formula  system  functional  remark  result
bond-breaking step that turns adsorbed CH3CHCHC into adsorbed CH3CCHC plus hydrogen adatom on Al/Ru-terminated RuAl(110)  -  rev-vdW-DF2  not checked against measurements  reaction energy (each species adsorbed separately) 0.05 eV
amorphous Na2Si2O5  reaction Na-O + H2 → Na-H + H-O of one molecule with one Na-O bond, at one 2.34 Å bond picked for a low transition state and for a low product, with the attacked Na bonded to 4 O, and the leaving O to 1 Si and 3 Na at angles of 101°, 104° and 135° to the bond  r²SCAN on r²SCAN+rVV10 geometries  the same calculation in r2SCAN+rVV10 missed its lab check on reaction energies; a learned potential made the glass; other bonds change too; the search is unsure in glasses with a metal; the attacked bond doesn't fully break  reaction energy (from the free gas and the empty glass, negative if favourable) 0.64 eV
TiI4* + SiI3* → TiI3* + SiI4* step on the (0001) surface of Ti5Si3 with mixed Si/Ti termination  -  r²SCAN+rVV10//rev-vdW-DF2  this method puts whole depositions too far uphill; run without spin, with rev-vdW-DF2's change with spin added; the program warned about an electronic state  reaction energy (each species adsorbed separately) 1.50 eV
vitreous ZnSnO3  reaction Zn-O + HCl → Zn-Cl + H-O of one molecule with one Zn-O bond, mean over 2 typical bonds  rev-vdW-DF2 on r²SCAN+rVV10 geometries  the same calculation in r2SCAN+rVV10 missed its lab check on reaction energies; a learned potential made the glass; the search is unsure in glasses with a metal; many such bonds gave no path; at some sites the attacked bond doesn't fully break; at some sites the energy may include a settling of the glass  reaction energy (from the free gas and the empty glass, negative if favourable) 1.05 eV